DFT results

CaInLiSc [F4̄3m] by PET-OMAD-S (machine-learned potential) → bulk modulus 41 GPa